compound	space group	case	functional	remark	result
PdS2/PtTe2 van der Waals heterostructure	-	-	r²SCAN+rVV10 with HSE06 band edges	-	electron barrier from the lower sheet into the upper -0.0589 eV
grossite CaAl4O7(100)/hexagonal MoTe2(0001) heterointerface	-	-	r²SCAN+rVV10 with HSE06 band edges	-	valence offset (film less substrate) -2.00 eV; conduction offset (film less substrate) 2.67 eV
orthorhombic LaYO3(110)/columbite-type CaNb2O6(100) heterointerface	-	-	r²SCAN+rVV10 with HSE06 band edges	-	valence offset (film less substrate) 0.332 eV; conduction offset (film less substrate) 1.40 eV
cubic GaP(110)/cubic Ge(100) interface, fit 4	-	-	r²SCAN+rVV10	-	shortest distance across 2.31 Å; interface dipole 0.0441 eV
a-B0.8Ba0.2O1.02N0.25/4H-SiC heterojunction	-	-	dielectric-dependent PBE0	a learned potential made the glass	calculated insulator gap 7.32 eV
face-centered cubic Al(111)/quartz-type AlAsO4(0001) interface	-	-	r²SCAN+rVV10	this method failed a lab check: work of separation	work of separation 0.896 J/m²
normal spinel MgIn2S4(100)/cubic CsPbCl3(100) interface	-	-	r²SCAN+rVV10	-	work of separation 0.651 J/m²; shortest distance across 2.57 Å; interface dipole 0.727 eV
Cu2TeCl	#122	(111)-oriented surface	r²SCAN+rVV10	-	surface energy 0.23 J/m2
L12 Fe3Ga	-	-	r2SCAN	-	bulk modulus 173 GPa
cubic ZrN(100)/hexagonal LaZn5(11-21) interface	-	-	r²SCAN+rVV10	-	work of separation 1.61 J/m²; shortest distance across 2.10 Å; contact potential -1.74 eV
cubic RbF(100)/palmierite-type Ba3P2O8(0001) interface	-	-	r²SCAN+rVV10	-	work of separation 0.500 J/m²; shortest distance across 2.62 Å; interface dipole -0.0519 eV
P6/mmm TaB2(0001) on F-43m CuBr(110)	-	-	r²SCAN+rVV10 with HSE06 band edges	this method failed a lab check: a barrier's change between two metals on one substrate	electron barrier 1.19 eV; hole barrier 1.00 eV